DFT results

| Crystal | Symmetry | Case | Method | Remark | Result |
|---|---|---|---|---|---|
| an isolated pair of neutral Nb and Rh atoms | - | lowest electronic state found, head-on collision, by centre-of-mass energy | scalar-relativistic MP2 | not checked against measurements; less sure, as one determinant describes the pair poorly; far from CCSD(T), as second order isn't enough | r_min at 1 eV 1.587 Å; r_min at 3 eV 1.552 Å |
| orthorhombic Hf0.5Zr0.5O2(100) on amorphous SiO2 | - | Hf atom (bonded to 6 O at 2.07 to 2.32 Å; 1.9 Å from the defect's centre; 1.4 Å into the orthorhombic Hf0.5Zr0.5O2 from the interface) at an O vacancy (charge 0; 0.4 Å into the orthorhombic Hf0.5Zr0.5O2 from the interface) in a stack | r2SCAN ΔSCF on HSE06 geometries | atoms' shifts narrowly missed their lab check; one small model of the interface; the alloy is an ordered stand-in; the frozen core made Hf's shifts 21% too large in test molecules | core-level Hf 4f binding-energy shift (relative to the mean line inside the orthorhombic Hf0.5Zr0.5O2 without the defect) -0.68 eV |
| the gas-phase dissociative electron attachment e⁻ + Si(OH)(OEt) → Si(OH)⁻ + OEt | - | - | CCSD(T)//ωB97X-D3(BJ) | not checked against measurements; a structure keeps a stray imaginary mode | minimum energy thermochemically required for the reaction at 0 K 4.44 eV |
| pristine (100) face of TiN | - | ordered monolayer of the thiol C4H10S (R-SH → RS* + ½ H2, R = butyl) | optB88-vdW on rev-vdW-DF2 geometries | this kind of calculation missed its lab check | packing density with the lowest energy per molecule among 3.2, 3.74 and 4.48 3.20 molecules/nm² |
| HNMe2 adsorbed on fluorinated bixbyite In2O3(111), with 3.4 bridging F per nm² | - | molecularly adsorbed at 0.56 per nm² | r2SCAN+rVV10 | - | shortest N-In bond length between adsorbate and surface 2.31 Å; shortest donor-H-to-acceptor distance in N-H···F hydrogen bonds from the adsorbate 2.00 Å; largest C-N bond length change upon adsorption 0.022 Å |
| Mg2Cu3Si | P63/mmc | - | DFT-PBEsol | not checked against measurements | squared Drude plasma frequency (ħω_p)² along a 20.7 eV²; square of the intraband plasma energy along the c axis 45.0 eV² |
| monoclinic zirconia | - | F substitutional on O (FO), charge 0, spin 1/2, on the O site with 3 Zr at a mean 2.09 Å, about C1 symmetry, nucleus: Zr with 7 O at 2.07 to 2.29 Å, 3.32 Å from the atom with the most spin | DD-PBE0 on HSE06 geometries | - | net spin within the atom's Voronoi cell 0.066 electrons |
| orthorhombic Hf0.5Zr0.5O2 sandwiched between two TiN(111) electrodes with 5.6 extra O/nm² | - | O atom (bonded to 3 Ti at 2.17 to 2.27 Å and 2 Zr at 2.18 to 2.43 Å; 3.3 Å from the defect's centre; 1.4 Å outside the electrode's outer plane that the polarization points away from) at Cl on O's site (1.6 Å into the orthorhombic Hf0.5Zr0.5O2 from the electrode's outer plane that the polarization points away from) in a stack | r2SCAN ΔSCF | atoms' shifts narrowly missed their lab check; one small model of the interface; the oxide has a head-to-head domain wall | defect-induced shift in the O 1s binding energy of the same atom 0.26 eV |
| alpha-quartz SiO2 | P3221 | N on O's site next to N on O's site, charge -1, spin 1/2, about C1 symmetry, nucleus: O with 2 Si at 1.60 to 1.64 Å, 5.05 Å from the atom with the most spin | DFT-HSE06 | HSE06, which gave the structure, may spread the hole too far | isotropic part of the ¹⁷O hyperfine tensor -4.77 MHz; ¹⁷O anisotropic hfi parameter (A∥ − a)/2 -0.98 MHz; ¹⁷O nuclear quadrupole coupling e²Qq/h -5.32 MHz; η_EFG 0.19; net spin within the atom's Voronoi cell 0.006 electrons; s-orbital spin population in the atom's PAW sphere 0.001 electrons |
| H-passivated Ge(001)-(2×1) with −1.5% biaxial in-plane strain | - | reaction H* + H* → H2(g) (recombinative desorption) at the two atoms of one dimer (Ge-H and Ge-H), 2.48 nm² supercell | transition-state theory on rev-vdW-DF2//r2SCAN+rVV10 | r2SCAN+rVV10 missed its lab check on barriers | log10 of the rate constant in s⁻¹ at 300 °C -2.0; log10 of the rate constant in s⁻¹ at 400 °C 0.4; log10 of the rate constant in s⁻¹ at 500 °C 2.1 |
| a single Cu adatom on Ru(0001) with Cu in a quarter of its top layer | - | - | DFT-PBEsol | the same calculation in r2SCAN+rVV10 missed its lab check on metal adatoms; the added element's arrangement is assumed | Ead, free-atom reference (negative for exothermic adsorption) -3.558 eV |
| IGZO | P2/m | Se substitutional on O (SeO), Ga and Zn ordered in rows, charge +3, spin 1/2, on the O site with 1 Ga and 3 In at a mean 2.15 Å, about C1 symmetry, nucleus: In with 6 O at 2.15 to 2.27 Å, 3.2 Å from the atom with the most spin | DD-PBE0 on HSE06 geometries | this charge is never the stable one; the isotropic part lacks core polarization | ¹¹⁵In isotropic hyperfine constant -50.9 MHz; axial hyperfine parameter b for indium-115 (with A∥ = a + 2b) -1.60 MHz |
| amorphous MoO3 slab with a surface OH density of 4.1 per nm², modeling the native oxide on molybdenum | - | reaction Mo(CO)6 → Mo(CO)5* + CO, surface cell area 1.46 nm² | rev-vdW-DF2//r2SCAN+rVV10 | r2SCAN+rVV10 missed its lab check on barriers; from a constrained structure, not a true saddle; one patch of a glass that a learned potential made | activation barrier relative to the adsorbed state 1.35 eV; transition-state energy relative to the separated reactants 0.74 eV |
| gas-phase dissociative electron attachment e⁻ + Me2O → OCH3⁻ + CH3 | - | parent molecule: dimethyl ether | B2GP-PLYP-D3(BJ)//ωB97X-D3(BJ) | not checked against measurements | minimum energy thermochemically required for the reaction at 0 K 1.94 eV |
| wurtzite aluminum nitride | P63mc | N-on-Al antisite defect (NAl), charge-state-specific ground-state geometry | DFT-r2SCAN | not checked against measurements | relaxation volume of the defect with charge +1, electron chemical potential at the VBM -5.8 Å^3; defect relaxation volume in charge state +1 at EF = E_CBM 0.9 Å^3; dE_f/dε_∥ ((001) biaxial strain, tension positive, charge state +1, EF = E_VBM) 156 meV/%; strain derivative of the defect formation energy for uniaxial stress along [100] (tensile strain positive), charge state +1, EF at the VBM, minimum over defect orientations 14 meV/%; max ∂E_form/∂ε for [100] uniaxial stress, tension positive, maximum taken over orientations, charge state q = +1, εF = VBM 139 meV/% |
| gaseous ZnEt2(SMe2) | - | - | PBE0-D3(BJ) | - | molecular dipole moment 2.73 D; energy of the highest-lying occupied molecular orbital -6.15 eV; theoretical E_gap (HOMO-LUMO) 5.79 eV; zero-point vibrational correction 540.0 kJ mol⁻¹; S°(298 K) 500 J/(mol K); harmonic wavenumber of the most intense infrared absorption 3015 cm⁻¹ |
| tetragonal P42/nmc phase of HfO2 with 3.12% of the O sublattice left vacant without charge compensation | - | supercell of Hf32O62, σij = 0 for all components | r2SCAN+rVV10 | - | average effective coordination number of Hf 6.4; mean bond distance of Hf to its bonded neighbours 2.138 Å; average effective coordination number of O 3.3; mean bond distance of O to its bonded neighbours 2.138 Å |
| O3 on Pt(111) | - | - | rev-vdW-DF2 | - | minimum adsorbate–surface O–Pt distance 2.02 Å; longest O-O bond length in the adsorbate 1.41 Å |
| monoclinic HfO2 | P21/c | La on Hf's site next to interstitial H, charge +1, spin 1/2, about C1 symmetry, nucleus: O with 1 O at 2.09 Å and 4 Hf at 2.20 to 2.47 Å, 2.09 Å from the atom with the most spin | DFT-HSE06 | - | PAW-sphere p spin population of the atom 0.389 electrons |
| [IrCl(H2O)5]²⁺ + Cl⁻ = [IrCl2(H2O)4]⁺ + H2O in aqueous solution | - | - | PBE0-D3(BJ)/SMD//B3LYP-D4 with no outer waters | the same calculation in ωB97M-V/SMD missed its lab check; the method's mean absolute error on like measurements is 8.8 log units; a structure keeps a stray imaginary mode | common logarithm of the equilibrium binding constant at 25 °C 13.0 |
| the aqueous oxidation of the Ge-Ge bond of GeH2(GeH3)-GeH3 (a cluster model of germanium) by peracetic acid with HF | - | 3 further explicit waters, etchant at 1 mol/L, its parts already together, one-step oxidation | ωB97M-V/SMD//B3LYP-D4 | this method missed its lab check; probably too high, as this functional overestimates saddles with a long O-O bond | electronic energy of the transition state relative to the separated reactants (2 Ge-O bonds form, Ge-Ge breaks, O-O breaks and H transfer) 109.0 kJ/mol |
| non-crystalline In-Zn oxide of metal composition In:Zn = 1:5 | - | Zn atom (bonded to 4 O at 1.92 to 1.98 Å), pristine, quenched model 1 | DFT-r2SCAN | such values missed their lab check; a learned potential made the glass | ⁶⁷Zn quadrupolar coupling constant C_Q 16.9 MHz; quadrupolar asymmetry 0.71 |
| step in which adsorbed Mo(CH2CHCH2) and adsorbed O react to give adsorbed Mo(CH2CHCH) and adsorbed OH on Mo(110) | - | - | r2SCAN+rVV10//rev-vdW-DF2 | the same calculation in rev-vdW-DF2 missed its lab check | activation energy relative to the separately adsorbed reactants 1.30 eV |
| vanadium and nitrogen co-doped monoclinic HfO2 (P21/c) with cation-site and anion-site dopant fractions of 3.12% and 1.56% respectively | - | no applied stress, one SQS realization with cell contents Hf31VO63N | DFT-r2SCAN | not checked against measurements | ε∞ (mean) 4.66 |
| F⁻ + TaFCl2 dissociation channel of isolated TaF2Cl2⁻ | - | - | ωB97M-V//ωB97X-D3(BJ) | not checked against measurements; a ground state's spin is unsure; spin-contaminated | dissociation energy (T = 0 K) 4.46 eV |
| gaseous bis(ethylcyclopentadienyl)magnesium (Mg(EtCp)2) | - | C atom (bonded to 3 H and C; one of 2 alike), isolated molecule | PBEsol ΔSCF on r2SCAN+rVV10 geometries | its lab check passed, but lacked some of these elements | EB(C 1s) (E_vac = 0, calibrated to one experimental line) 290.29 eV; ΔBE(C 1s) vs. gas-phase CH4 (reference C bonded to 4 H) -0.55 eV |
| gaseous CdF2⁻ | - | doublet, anion of: cadmium difluoride | ωB97X-D3(BJ) | - | E_ZPE 0.056 eV |
| Y3Cu4Ge4 | Immm | r2SCAN structure, axes a < b < c | r2SCAN + Boltzmann transport with a constant relaxation time | this method missed its lab check on Hall coefficients for a constant mean free path; so anisotropic that a polycrystal's value can lie far from the mean | ordinary Hall effect (OHE) coefficient in a weak a-axis magnetic field at 295 K (negative for electrons) 4.88 ×10⁻¹⁰ m³/C; normal Hall coefficient at 295 K (low field along b, negative for n-type conduction) 1.09 ×10⁻¹⁰ m³/C; ordinary weak-field Hall coefficient at 295 K with the field along the c axis (negative for electron-like carriers) 9.10 ×10⁻¹⁰ m³/C; ordinary Hall effect (OHE) coefficient averaged over orientations at 295 K (weak field, negative for electrons) 5.02 ×10⁻¹⁰ m³/C |
| isolated neutral Rb–Ta diatomic system | - | lowest electronic state found, head-on collision, vs. center-of-mass energy | scalar-relativistic r2SCAN | not checked against measurements | r_min at 300 eV 0.934 Å; r_min at 1000 eV 0.688 Å; r_min at 3000 eV 0.508 Å |
| single Sn atom on freestanding 1H-phase MoS2 monolayer with both S atoms removed from each of two neighbouring columns | - | - | RPBE on r2SCAN+rVV10 geometries | the same calculation in r2SCAN+rVV10 missed its lab check | ΔETS for atom permeation, referenced to the gas-phase atom 0.25 eV; transition-state energy for passing through the sheet, relative to an adatom on the pristine sheet 0.88 eV |
| β-gallium oxide | - | interstitial H atom neighboring a C substitutional on O (H_i–C_O), charge 0, spin 1/2, on the O site with 3 Ga at a mean 1.91 Å, about Cs symmetry, nucleus: C with 1 H at 1.08 Å and 3 Ga at 1.91 to 2.09 Å, part of the defect and with the most spin | PBEsol on HSE06 geometries | this charge is never the stable one | ¹³C Fermi contact term a 42.8 MHz; anisotropic ¹³C HFC A_aniso (A∥ = A_iso + 2A_aniso) 54.0 MHz; net spin within the atom's Voronoi cell 0.553 electrons |
| gaseous CrF3 | - | name: chromium trifluoride | binary-encounter-Bethe (BEB) theory on Hartree-Fock orbitals with an ωB97M-V threshold | not checked against measurements; Hartree-Fock's electronic state may differ from DFT's | total cross section for ionization by electron impact at 100 eV 5.48 Å²; total cross section for ionization by electron impact at 200 eV 5.28 Å²; total cross section for ionization by electron impact at 500 eV 3.64 Å²; total cross section for ionization by electron impact at 1000 eV 2.37 Å² |